B20 AlPt by GGA-PBE → E$_{form}$ -1.0 eV per atom; vs measured: formation enthalpy = -47.95 kcal/mol, or -1.04 eV/atom (298 K)
Si$_{6}$VW$_{2}$ [Immm] by r2SCAN meta-GGA (remark: doubtful: it includes the strain energy of another functional's geometry) → E$_{form}$ -0.3 eV per atom